Computed values

Task: estimate the PBEsol ΔSCF on r²SCAN+rVV10 geometries result for an O atom (bonded to H and O, and to Hf of the surface; donating an H bond to F; one of 2 alike) of intact adsorbed H2O2 on a-HfO₂ (6.7 F/nm²) (adsorbate coverage of 0.84 per nm²) (remark: its lab check passed, but had no case like this; one small patch, and a learned potential made the glass; the surface is metastable, as it has a lower form; a bond of the surface opens; less sure, as electrons probably drifted into a level that the hole pulls down).
Answer: binding energy Eb of the oxygen 1s level with respect to the vacuum level of the surface without adsorbates (calibrated to one measured line) 540.58 eV and ΔBE(O 1s) vs. the substrate peak 4.80 eV

Q: What does r²SCAN+rVV10 give for a surface O atom (bonded to H and Si, and to Al of the adsorbate; donating an H bond to Cl; 0.3 Å above the adsorbate-free surface's top heavy atom) beside intact adsorbed [AlMe2Cl]2 on α-cristobalite SiO2(101) with 4.9 single silanols per nm² (coverage 0.61 per nm²) (remark: partly dissociated, with a bond stretched by over 18%)?
A: The bonded O–H distance is 1.00 Å, the bonded O–Si distance is 1.68 Å, the surface–adsorbate O–Al bond length is 1.92 Å and the H···Cl distance of the donated hydrogen bond is 1.98 Å.